DFT results

With r2SCAN+rVV10, we obtain for a-Zn0.48Ge0.3Ga0.22O1.41 (remark: a learned potential made the glass) a harmonic c_V at 100 K of 0.224 J g⁻¹ K⁻¹, a harmonic c_V at 150 K of 0.322 J g⁻¹ K⁻¹, a harmonic c_V at 200 K of 0.396 J g⁻¹ K⁻¹, a harmonic c_V at 250 K of 0.453 J g⁻¹ K⁻¹, a harmonic c_V at 300 K of 0.496 J g⁻¹ K⁻¹ and a harmonic c_V at 400 K of 0.552 J g⁻¹ K⁻¹. With r2SCAN+rVV10, we obtain for a-Al0.77Y0.23O1.5 (remark: a learned potential made the glass) a harmonic c_V at 500 K of 0.813 J g⁻¹ K⁻¹ and a harmonic c_V at 600 K of 0.851 J g⁻¹ K⁻¹. With r2SCAN+rVV10, we obtain for a-C0.61Si0.33H0.06 (mass density 2.788 g cm⁻³) (remark: a learned potential made the glass) a harmonic c_V at 100 K of 0.143 J g⁻¹ K⁻¹, a harmonic c_V at 150 K of 0.307 J g⁻¹ K⁻¹, a harmonic c_V at 200 K of 0.473 J g⁻¹ K⁻¹, a harmonic c_V at 250 K of 0.625 J g⁻¹ K⁻¹, a harmonic c_V at 300 K of 0.756 J g⁻¹ K⁻¹ and a harmonic c_V at 400 K of 0.956 J g⁻¹ K⁻¹. With r2SCAN+rVV10, we obtain for a-Hf0.79Y0.21OxNy (N/(N+O) = 0.08) (remark: a learned potential made the glass) a harmonic c_V at 500 K of 0.336 J g⁻¹ K⁻¹ and a harmonic c_V at 600 K of 0.346 J g⁻¹ K⁻¹. With r2SCAN+rVV10, we obtain for a-Ta0.34Zr0.3Y0.2Sc0.16O1.99 (remark: a learned potential made the glass) a harmonic c_V at 500 K of 0.456 J g⁻¹ K⁻¹ and a harmonic c_V at 600 K of 0.472 J g⁻¹ K⁻¹. With r²SCAN, we obtain for Co72Si18Ta10 metallic glass (remark: a learned potential made the glass) a harmonic c_V at 500 K of 0.366 J g⁻¹ K⁻¹ and a harmonic c_V at 600 K of 0.371 J g⁻¹ K⁻¹. Calculations on a-Nb0.5Ti0.5O2.25 with r2SCAN+rVV10 (remark: a learned potential made the glass) yield a harmonic c_V at 100 K of 0.215 J g⁻¹ K⁻¹, a harmonic c_V at 150 K of 0.337 J g⁻¹ K⁻¹, a harmonic c_V at 200 K of 0.433 J g⁻¹ K⁻¹, a harmonic c_V at 250 K of 0.505 J g⁻¹ K⁻¹, a harmonic c_V at 300 K of 0.559 J g⁻¹ K⁻¹ and a harmonic c_V at 400 K of 0.629 J g⁻¹ K⁻¹. With r2SCAN+rVV10, we obtain for amorphous HfO2 (remark: a learned potential made the glass) a harmonic c_V at 100 K of 0.114 J g⁻¹ K⁻¹, a harmonic c_V at 150 K of 0.169 J g⁻¹ K⁻¹, a harmonic c_V at 200 K of 0.213 J g⁻¹ K⁻¹, a harmonic c_V at 250 K of 0.245 J g⁻¹ K⁻¹, a harmonic c_V at 300 K of 0.269 J g⁻¹ K⁻¹ and a harmonic c_V at 400 K of 0.300 J g⁻¹ K⁻¹. With r²SCAN, we obtain for Co78Fe11Zr11 metallic glass (remark: a learned potential made the glass) a harmonic c_V at 100 K of 0.230 J g⁻¹ K⁻¹, a harmonic c_V at 150 K of 0.304 J g⁻¹ K⁻¹, a harmonic c_V at 200 K of 0.341 J g⁻¹ K⁻¹, a harmonic c_V at 250 K of 0.360 J g⁻¹ K⁻¹, a harmonic c_V at 300 K of 0.372 J g⁻¹ K⁻¹ and a harmonic c_V at 400 K of 0.384 J g⁻¹ K⁻¹. With r²SCAN, we obtain for B14Co55Fe31 metallic glass (remark: a learned potential made the glass) a harmonic c_V at 100 K of 0.231 J g⁻¹ K⁻¹, a harmonic c_V at 150 K of 0.324 J g⁻¹ K⁻¹, a harmonic c_V at 200 K of 0.377 J g⁻¹ K⁻¹, a harmonic c_V at 250 K of 0.409 J g⁻¹ K⁻¹, a harmonic c_V at 300 K of 0.430 J g⁻¹ K⁻¹ and a harmonic c_V at 400 K of 0.453 J g⁻¹ K⁻¹. With r2SCAN+rVV10, we obtain for a-Ti0.88Nb0.12O2.06 (remark: a learned potential made the glass) a harmonic c_V at 100 K of 0.236 J g⁻¹ K⁻¹, a harmonic c_V at 150 K of 0.379 J g⁻¹ K⁻¹, a harmonic c_V at 200 K of 0.494 J g⁻¹ K⁻¹, a harmonic c_V at 250 K of 0.581 J g⁻¹ K⁻¹, a harmonic c_V at 300 K of 0.645 J g⁻¹ K⁻¹ and a harmonic c_V at 400 K of 0.728 J g⁻¹ K⁻¹. Calculations on a-B66C8N26 (mass density 3.087 g cm⁻³) with r2SCAN+rVV10 (remark: a learned potential made the glass; the glass is under strong stress) yield a harmonic c_V at 100 K of 0.0903 J g⁻¹ K⁻¹, a harmonic c_V at 150 K of 0.247 J g⁻¹ K⁻¹, a harmonic c_V at 200 K of 0.446 J g⁻¹ K⁻¹, a harmonic c_V at 250 K of 0.655 J g⁻¹ K⁻¹, a harmonic c_V at 300 K of 0.854 J g⁻¹ K⁻¹ and a harmonic c_V at 400 K of 1.18 J g⁻¹ K⁻¹. Calculations on a-Ge44In11Se27Te18 with r2SCAN+rVV10 (remark: a learned potential made the glass) yield a harmonic c_V at 100 K of 0.207 J g⁻¹ K⁻¹, a harmonic c_V at 150 K of 0.241 J g⁻¹ K⁻¹, a harmonic c_V at 200 K of 0.257 J g⁻¹ K⁻¹, a harmonic c_V at 250 K of 0.265 J g⁻¹ K⁻¹, a harmonic c_V at 300 K of 0.269 J g⁻¹ K⁻¹ and a harmonic c_V at 400 K of 0.274 J g⁻¹ K⁻¹. Calculations on amorphous Ge50Sb15Sn5Te30 with r2SCAN+rVV10 (remark: a learned potential made the glass) yield a harmonic c_V at 500 K of 0.249 J g⁻¹ K⁻¹ and a harmonic c_V at 600 K of 0.250 J g⁻¹ K⁻¹. With r2SCAN+rVV10, we obtain for amorphous Ge35Sn15Te35Se15 (remark: a learned potential made the glass) a harmonic c_V at 100 K of 0.197 J g⁻¹ K⁻¹, a harmonic c_V at 150 K of 0.222 J g⁻¹ K⁻¹, a harmonic c_V at 200 K of 0.233 J g⁻¹ K⁻¹, a harmonic c_V at 250 K of 0.239 J g⁻¹ K⁻¹, a harmonic c_V at 300 K of 0.242 J g⁻¹ K⁻¹ and a harmonic c_V at 400 K of 0.246 J g⁻¹ K⁻¹. Calculations on amorphous Si41Na32Al27 oxide with r2SCAN+rVV10 (remark: a learned potential made the glass) yield a harmonic c_V at 100 K of 0.335 J g⁻¹ K⁻¹, a harmonic c_V at 150 K of 0.496 J g⁻¹ K⁻¹, a harmonic c_V at 200 K of 0.625 J g⁻¹ K⁻¹, a harmonic c_V at 250 K of 0.729 J g⁻¹ K⁻¹, a harmonic c_V at 300 K of 0.813 J g⁻¹ K⁻¹ and a harmonic c_V at 400 K of 0.937 J g⁻¹ K⁻¹. With r2SCAN+rVV10, we obtain for a-(Na2O)0.5(B2O3)0.5 (remark: a learned potential made the glass) a harmonic c_V at 500 K of 1.21 J g⁻¹ K⁻¹ and a harmonic c_V at 600 K of 1.28 J g⁻¹ K⁻¹. With r2SCAN+rVV10, we obtain for a-Ti0.73Al0.27O1.865 (remark: a learned potential made the glass) a harmonic c_V at 100 K of 0.232 J g⁻¹ K⁻¹, a harmonic c_V at 150 K of 0.390 J g⁻¹ K⁻¹, a harmonic c_V at 200 K of 0.521 J g⁻¹ K⁻¹, a harmonic c_V at 250 K of 0.623 J g⁻¹ K⁻¹, a harmonic c_V at 300 K of 0.699 J g⁻¹ K⁻¹ and a harmonic c_V at 400 K of 0.799 J g⁻¹ K⁻¹. Calculations on a-Al0.73Zr0.27O1.635 with r2SCAN+rVV10 (remark: a learned potential made the glass) yield a harmonic c_V at 100 K of 0.194 J g⁻¹ K⁻¹, a harmonic c_V at 150 K of 0.335 J g⁻¹ K⁻¹, a harmonic c_V at 200 K of 0.457 J g⁻¹ K⁻¹, a harmonic c_V at 250 K of 0.555 J g⁻¹ K⁻¹, a harmonic c_V at 300 K of 0.630 J g⁻¹ K⁻¹ and a harmonic c_V at 400 K of 0.733 J g⁻¹ K⁻¹. With r2SCAN+rVV10, we obtain for a-As15Se51Te34 (remark: a learned potential made the glass) a harmonic c_V at 500 K of 0.259 J g⁻¹ K⁻¹ and a harmonic c_V at 600 K of 0.260 J g⁻¹ K⁻¹. With r2SCAN+rVV10, we obtain for amorphous Zn64In18Sn18 oxide (remark: a learned potential made the glass) a harmonic c_V at 100 K of 0.200 J g⁻¹ K⁻¹, a harmonic c_V at 150 K of 0.286 J g⁻¹ K⁻¹, a harmonic c_V at 200 K of 0.351 J g⁻¹ K⁻¹, a harmonic c_V at 250 K of 0.398 J g⁻¹ K⁻¹, a harmonic c_V at 300 K of 0.432 J g⁻¹ K⁻¹ and a harmonic c_V at 400 K of 0.473 J g⁻¹ K⁻¹. With r2SCAN+rVV10, we obtain for a-Si0.63Ti0.25B0.12O1.94 (remark: a learned potential made the glass) a harmonic c_V at 500 K of 0.938 J g⁻¹ K⁻¹ and a harmonic c_V at 600 K of 0.997 J g⁻¹ K⁻¹. With r²SCAN, we obtain for Ca27Cu9Hf23Zr41 metallic glass (remark: a learned potential made the glass; the alloy has partly unmixed) a harmonic c_V at 500 K of 0.259 J g⁻¹ K⁻¹ and a harmonic c_V at 600 K of 0.260 J g⁻¹ K⁻¹. Calculations on Co9Fe71Hf14Si6 metallic glass with r²SCAN (remark: a learned potential made the glass) yield a harmonic c_V at 500 K of 0.336 J g⁻¹ K⁻¹ and a harmonic c_V at 600 K of 0.339 J g⁻¹ K⁻¹.